First-principles data

With PBEsol, we obtain for a (11-20) slab of trigonal BaCaZn₂Sn₂ (space group P-3m1, no. 164) (film 4.7 angstroms in thickness) a density of states within about 0.2 eV of the Fermi level of 0.351 states/eV per atom.

With HSE06, we obtain for a (10-10) slab of hexagonal LaPdPb (space group P-62m, no. 189) (film 13.4 angstroms in thickness) a density of states within about 0.2 eV of the Fermi level of 0.437 states/eV per atom.

With rVV10, we obtain for hexagonal ZrSeTe (space group P6₃mc, no. 186) a density of states within about 0.2 eV of the Fermi level of 0.256 states/eV per atom.

Calculations on the (010) surface of Ag5Al (space group Cmmm) (12.1 Å film) with SOGGA (remark: doubtful) yield a density of states within about 0.2 eV of the Fermi level of 0.268 states/eV per atom.